- silicon dangling bond with two O back-bonds and one Si back-bond near the SiO2/Si(111) interface, 1.4 Å into the amorphous SiO2 from interface 1, total charge 0, reaction: Si• + HCl → Si-Cl + H: r2SCAN meta-GGA (remark: one path at one site in one model; the released atom ends up bonded, not free; more than one step, with one saddle converged; not checked against measurements) transition-state energy, ETS, with the bare neutral dangling bond and HCl in the gas phase as the energy zero 0.48 eV